Calculated properties

r²SCAN+rVV10 run on clean Ge(001)-2×1 at an in-plane strain of +1.5%, reaction SiH2Cl2(g) → SiH2Cl* + Cl* (dissociative adsorption; the two halves go to facing atoms of two dimer rows) at whichever two nearby dimer atoms give the lowest path (bare Ge and bare Ge), 2.64 nm² supercell finished: ZPE shift of the forward reaction barrier, from the adsorbed state = -0.01 eV, ΔZPE of the transition state relative to the separated reactants = 0.01 eV, ΔZPE_ads before reaction = 0.02 eV, change in the product's energy relative to the separated reactants on including ZPE = 0.01 eV
HSE06 ΔSCF on r²SCAN+rVV10 geometries run on amorphous Si2N2O with 1.7 NH2, 3.4 OH and 3.4 NH per nm², surface N atom (bonded to H and 2 Si; 1.9 Å below the surface's top heavy atom; one of 3 alike) (remark: its lab check passed, but had no case like this; one small patch, and a learned potential made the glass; the surface is metastable, as it has a lower form) finished: N 1s core ionization energy (vacuum-level reference, calibrated using one measured peak) = 402.57 eV, N 1s BE shift from the substrate signal = 0.31 eV
r²SCAN+rVV10 run on cluster of 2 Co atoms on Si0.5Ge0.5(100)-2×1 whose dimer atoms are all singly H-terminated, best structure found, including reacted configurations (remark: this method missed its lab check; it reacts with the surface, and a lower structure may well be missing) finished: cohesive energy per atom of the adsorbed cluster, including its bonding to the surface, vs. free atoms (positive = bound) = 3.35 eV
hybrid DFT (HSE06) run on near-interface V_Si in a SiO2/Si0.75Ge0.25(110) stack (Si0.75Ge0.25 strained to Si), d_int = 4.5 Å in Si0.75Ge0.25 (interface #2), 1NN shell: 1 Ge, 3 Si (remark: one site in one model; shallow levels aren't counted; a nearby site is lower; a lower state of another sort isn't counted; a broken-symmetry spin state) finished: most stable defect charge state with the Fermi energy at the valence-band maximum of Si0.75Ge0.25 = 0.00 e, equilibrium charge state with EF at the conduction band edge of Si0.75Ge0.25 = -2 e
DFT (r2SCAN) run on wurtzite AlN, H(i), charge -1, C3v symmetry, local vibrational mode: the 2nd highest of 2 finished: harmonic frequency shift on replacing the defect's hydrogen with deuterium = -372.1 cm-1, ratio of harmonic wavenumbers before and after replacing the H atom in the defect with deuterium = 1.368
G0W0 from r²SCAN + r²SCAN+rVV10 relaxation energies run on h-BN (P63/mmc), Zr on B's site (remark: less sure for a partly filled d or f shell; the host's gap may be too narrow; not converged with the cell's size; not checked against measurements) finished: (1+/0) level relative to the valence band maximum = 4.06 eV
LDA + Kubo-Greenwood on PBEsol geometries run on NbSi2 (P6222), randomly distributed substitutional Nb on Si sites, 3.2 defects per 100 lattice sites, i.e. 5% of the Si sublattice, static lattice, directionally averaged (remark: not checked against measurements) finished: ρ0 = 128 μΩ cm, specific residual resistivity of the defects ρ0/c = 40 μΩ cm per % of sites
r²SCAN with semicore states run on a-In–Ga–Zn–O with cation ratio In:Ga:Zn = 1:4:1, O atom (bonded to 1 In, 1 Ga and 2 Zn at 1.88 to 2.14 Å), melt-quench model no. 1, without defects (remark: such values missed their lab check; a learned potential made the glass) finished: ¹⁷O QCC (C_Q) = -1.14 MHz
LAK on r²SCAN geometries run on amorphous InGaO_x (In/Ga = 2/1), In atom (neighbours O at 2.06, 2.08, 2.14, 2.25 and 2.38 Å; nearest metal In at 3.19 Å; 2.09 Å from the defect) at an O vacancy (charge +1; the missing O was bonded to 4 In; nearest metals In at 2.1 Å, In at 2.1 Å, In at 2.4 Å, In at 2.4 Å and Ga at 3.8 Å) (remark: not checked against measurements; a learned potential made the glass; it may ionize in a larger cell; the isotropic part lacks core polarization) finished: ¹¹⁵In isotropic hyperfine coupling constant = 963 MHz, smallest-magnitude eigenvalue of the In-115 hyperfine matrix = 912 MHz, A_mid(¹¹⁵In) (hyperfine principal value of intermediate magnitude) = 916 MHz, ¹¹⁵In hyperfine coupling tensor principal component (largest in magnitude) = 1059 MHz
rev-vdW-DF2 run on Br in place of one Si atom 0.6 Å below the Si-terminated C54-TiSi2(111) surface, axes a < b < c, Br relaxes off the site (remark: the clean surface is partly reconstructed) finished: z(Br) − z(top atoms of clean surface) = 0.35 Å, off-centre displacement of the bromine atom = 1.34 Å, distance from the bromine atom to its nearest titanium neighbor = 2.61 Å, Bader effective charge of Br = -0.63 e, maximum host-atom displacement = 0.30 Å
DFT (r2SCAN) run on a-In–Ga–Zn–O with cation ratio In:Ga:Zn = 4:2:3, O atom (bonded to 2 In and 2 Zn at 1.93 to 2.20 Å), melt-quench model no. 6, without defects (remark: such values missed their lab check; a learned potential made the glass) finished: ¹⁷O QCC (C_Q) = -1.21 MHz, quadrupolar asymmetry parameter ηQ = 0.85
DFT (r2SCAN) run on wurtzite GaN with 12.5% Be on the cation sublattice compensated by V_N on 4.17% of N sites, no applied stress, one quasirandom Ga42Be6N46 supercell, lowest-energy route found for polarity inversion of 48 f.u., path unconstrained (remark: not checked against measurements) finished: ΔEsw (switching barrier) = 93.8 meV per formula unit